With mBJ, we obtain for Mg2Zn3O5 [R3m] an electron effective mass of 0.39 electron masses.
With DFT (PBEsol), we obtain for Sn2S [P63/mmc] a volume of 24 Å³ per atom.
With r2SCAN meta-GGA, we obtain for Zr3Nb3C4 [C2] a formation energy of -0.7 eV per atom.
Calculations on MgZnSi2As4 [Pc] with DFT (PBEsol) (remark: doubtful) yield a static dielectric constant of 13.
With r²SCAN+rVV10, we obtain for 2H-WTe2 [P63/mmc] (remark: doubtful: two programs disagree under rev-vdW-DF2) a density of 9.405 g/cm³ and a lattice constant c of 14.24 Å. In the lab, WTe2 (Pmn21) shows a density of 9.4 g/cm³.
Calculations on Hf2GaSb3 [P-4m2] (at 3 GPa) with rSCAN yield a density of states within about 0.2 eV of the Fermi level of 0.330 states/eV per atom.
With DFT-LDA, we obtain for hexagonal TiB2 (-2.25% uniaxial strain along [11-20]) a lowest optical phonon at the zone centre (negative if imaginary) of 529.6 cm⁻¹.
With HSE06+D3(BJ), we obtain for HfSnTe4 [P3m1] a calculated band gap of 0.0 eV.